With HSE06-D3(BJ)//r2SCAN+rVV10 with a CCSD(T) cluster correction, we obtain for the reaction N-H* + BCl3 → N-BCl2* + HCl (first ligand exchange) on Si(100)-(2×1), with one NH2 and one H on each dimer, and every NH2 on the same side of the row (1.18 nm² cell) (remark: r2SCAN+rVV10 missed its lab check on barriers) a reaction barrier with respect to the adsorbed initial state of 0.48 eV, a ΔETS (vs. separated reactants) of -1.10 eV, a reverse barrier (from an intermediate) of 0.42 eV and an overall energy barrier including desorption (largest rise from any state to a subsequent one) of 0.85 eV.